Within r2SCAN meta-GGA, Ir1 Ni3 Ru4 [P2/m] is found to have a ρ_calc of 12.68 g/cm^3, a mean NN distance of 2.585 Å, a lattice parameter a of 4.488 Å, a unit cell dimension b of 2.638 Å, a lattice parameter c of 8.663 Å and an interaxial angle β in the conventional cell of 99.30 degrees.
Au1 Cr1 Fe2 N1 [P4/mmm] was studied in GGA-PBEsol, where its ρ_calc equals 11.02 g/cm^3, its mean NN distance equals 2.073 Å, its lattice parameter a equals 3.853 Å, its lattice parameter c equals 3.804 Å and its Fe-site bond length averaged over the 2 nearest neighbours equals 1.926 Å.